Calculated properties

With DFT-r2SCAN, we obtain for C at the coincidence interface of Rh(111) with TiN(001) (one solute atom per 1.00 nm², matched at 16:11 surface cells, rotated by 4.3°, TiN strained by 2.4% and -0.8%) (remark: not checked against measurements; an idealized interface, with no sites tried inside the TiN) an E_seg,min (from a bulk Rh interstitial site, negative if bound) of -0.66 eV.